Compound & Space group & System & Functional & Remark & Ballistic conductance per unit width at E − EF = -0.2 eV [G₀/nm] & Ballistic conductance per unit width at E − EF = -0.1 eV [G₀/nm] & Ballistic conductance per unit width at E − EF = +0.1 eV [G₀/nm] & Ballistic conductance per unit width at E − EF = +0.2 eV [G₀/nm] \\
\hline
NiAl & Pm-3m & free-standing 1.21 nm thick (110) film, 6 atomic layers, with 8.6 H atoms/nm² adsorbed in an ordered layer on the top face, 300 K, current along [1-10] & DFT-r2SCAN & not checked against measurements & 10.0 & 10.4 & 11.5 & 11.6 \\
ruthenium silicide RuSi & Pm-3m, No. 221 & self-supporting film (orientation (111), thickness 0.42 nm), 5 atomic layers thick, Si-terminated top and bottom, current in the [1-21] direction at 300 K & PBEsol + non-self-consistent spin-orbit coupling on rescaled r2SCAN geometries & not checked against measurements & 3.89 & 4.20 & 5.26 & 4.15 \\